Computed values

Q: What does transition-state theory on optB88-vdW//r2SCAN+rVV10 (no better than guessing on published processes) give for the initial uptake of tricarbonyl(2,3-dimethylbutadiene)ruthenium with no inhibitor on TiN(111), with a full layer of F in the places of the next N versus methylated amorphous SiO2 (a model of SiOCH), with 2.8 Si-CH3 and 1.4 OH per nm² (precursor at 10 Pa) (remark: r2SCAN+rVV10 missed its lab check on sticking probabilities; first steps on ideal surfaces, not a film's selectivity; one patch of a glass that a learned potential made; the limits are for a further step that takes 1 s or no time; the slab may have a lower form; this approach missed its lab check on selectivity; uptake on F-covered TiN may be too high; uptake on SiOCH may be too low)?
A: The lower limit of log10 of the uptake rate on F-covered TiN over that on SiOCH (250 °C) is -4.0, the lower limit of log10 of the uptake rate on F-covered TiN over that on SiOCH (350 °C) is -3.0, the upper limit of log10 of the uptake rate on F-covered TiN over that on SiOCH (250 °C) is -2.2 and the upper limit of log10 of the uptake rate on F-covered TiN over that on SiOCH (350 °C) is -0.5.